First-principles data

Formula  Space group  Case  Theory  Remark  Result
pristine Mo(110)  -  band of the up-and-down vibration of H bonded to three Mo (mixed with the in-plane vibration of H bonded to three Mo; the higher in wavenumber of 2 such; one mode per cell) at the reacting site after the step SiH3* → SiH2* + H* (earlier: SiH4 dissociates at its bond to H), A_cell = 1.1 nm²  r2SCAN+rVV10  the product may have lower forms  participation of the named motion in the band 65 %
the reaction CH2N* → CH2* + N* on Sc/Si-terminated ScSi(010) (axes c < a < b)  -  -  optB88-vdW//rev-vdW-DF2  the same calculation in rev-vdW-DF2 missed its lab check  energy barrier for the surface reaction from the adsorbed initial state 1.16 eV
Ge-I  -  In–vacancy complex (InGe–VGe), at the measured lattice, charge -2, spin 1/2, about C2h symmetry, nucleus: Ge with 3 Ge at 2.45 to 2.50 Å and 1 In at 2.86 Å, with the most spin, mean of 4 alike  r2SCAN on HSE06 geometries  probably depends on the cell's size; sensitive to the k-mesh; the isotropic part lacks core polarization  isotropic ⁷³Ge hyperfine constant -50.0 MHz; ⁷³Ge anisotropic hf coupling A_aniso (A∥ = A_iso + 2A_aniso) -4.77 MHz
pristine (0001) facet of hexagonal-phase La2O3  -  C atom (bonded to 3 H and N; one of 4 alike) of intact adsorbed SiMe2(NMe2)2, 0.83 nm⁻² coverage  r2SCAN ΔSCF on r2SCAN+rVV10 geometries  not checked against measurements; a little less sure, as it converged slowly  C 1s BE shift referenced to C attached to 3 H and one N in BDMADMS vapor -1.30 eV; core-hole screening component of the C 1s XPS chemical shift (relative to C with 3 H and one N as bonded neighbors in SiMe2(NMe2)2 vapor) -1.14 eV
amorphous indium-gallium oxide (1:5 In:Ga)  -  Ga atom (bonded to 5 O; 3.71 Å from the defect) at an O vacancy holding one H (charge -1; as H on metal; the missing O was bonded to 3 Ga; nearest metals Ga at 2.0 Å, Ga at 2.2 Å, Ga at 2.2 Å, Ga at 3.4 Å and In at 3.5 Å)  r2SCAN meta-GGA  such values missed their lab check; a learned potential made the glass; it may ionize in a larger cell; metals trap two of the electrons, and in HSE06 such forms are almost never as stable as charge +1  quadrupole interaction constant C_Q of the ⁷¹Ga nucleus 11.2 MHz; ηQ 0.80
amorphous In-Zn oxide (In:Zn = 1:2)  -  O atom (bonded to 1 In and 3 Zn; 3.58 Å from the defect) at an O vacancy (charge 0; the missing O was bonded to 2 In and 2 Zn; nearest metals In at 1.7 Å, Zn at 2.1 Å, Zn at 2.4 Å, In at 2.6 Å and Zn at 3.2 Å)  HSE06 on r2SCAN geometries  such values missed their lab check; a learned potential made the glass; it may ionize in a larger cell  ¹⁷O NMR quadrupolar coupling parameter C_Q -2.28 MHz
amorphous mixed oxide of indium, gallium and zinc in the atomic proportions 5:1:3  -  O atom (bonded to 3 In and 1 Zn at 2.12 to 2.19 Å), no defects, quench #5  HSE06 on r2SCAN geometries  such values missed their lab check; a learned potential made the glass  ¹⁷O NMR quadrupolar coupling parameter C_Q 2.26 MHz
amorphous In-Ga-Zn oxide (In:Ga:Zn = 1:1:2)  -  In atom (bonded to 6 O; 3.86 Å from the defect) at an O vacancy holding one H (charge -1; as H on metal; the missing O was bonded to 2 In and 2 Zn; nearest metals Zn at 1.7 Å, Zn at 2.0 Å, In at 2.1 Å, In at 2.1 Å and In at 3.1 Å)  r2SCAN meta-GGA  such values missed their lab check, which had only other elements; a learned potential made the glass; it may ionize in a larger cell; metals trap two of the electrons, and in HSE06 such forms are almost never as stable as charge +1; the sign means little, as η is near 1  ¹¹⁵In C_Q 180 MHz; ηQ 0.96
dimerized Si(100) (2×1) with a single Cl chemisorbed on every dimer atom  -  recoil ejection of SiCl from the surface, whole-group recoil of SiCl (3 Si-Si bonds to the surface, Si depth 1.94 Å below the highest atom), polar angle 25° from the outward normal, random unblocked azimuth, 1.18 nm² cell, 0 K  r2SCAN+rVV10 on r2SCAN geometries  the same calculation in r2SCAN missed its lab check on differences between elements' cohesive energies  single-point removal energy of neutral SiCl with no geometry optimization 6.50 eV
rutile GeO2  No. 136  substitutional Cr on the Ge site (CrGe), overall spin moment 2 μB when the defect charge is 0, 3 μB when it is -1  HISS + one-dimensional multiphonon theory with HSE06 coupling  other routes probably dominate; such values missed their lab check badly, and real capture can be far faster  direct multiphonon hole capture cross-section at 300 K, charge state -1 2.4e-15 cm²
gaseous Zn(NEtMe)2  -  name: bis(ethylmethylamido)zinc  binary-encounter-Bethe (BEB) theory on G0W0 levels//ωB97X-D3(BJ)  not checked against measurements  8 eV total electron ionisation (EI) cross-section 0.0740 Å²; 10 eV total electron ionisation (EI) cross-section 0.827 Å²; 12 eV total electron ionisation (EI) cross-section 1.66 Å²; 15 eV total electron ionisation (EI) cross-section 4.05 Å²; 20 eV total electron ionisation (EI) cross-section 9.41 Å²; 30 eV total electron ionisation (EI) cross-section 17.3 Å²
amorphous gallium-zinc oxide (2:1 Ga:Zn)  -  Ga atom (with a share of the trapped electrons; neighbours O at 1.86, 1.87 and 1.92 Å; nearest metal Ga at 2.43 Å; 2.77 Å from the defect) at an O vacancy (charge 0; the missing O was bonded to 3 Ga; nearest metals Ga at 1.4 Å, Ga at 2.2 Å, Ga at 2.8 Å, Zn at 3.3 Å and Ga at 3.3 Å)  r2SCAN meta-GGA  not checked against measurements; a learned potential made the glass; with the core hole its sign may differ  Ga 1s BE shift (initial state only) vs. mean Ga BE of the defect-free film -0.28 eV; Ga 1s binding energy shift without final-state effects, relative to the same atom in the absence of the defect -0.13 eV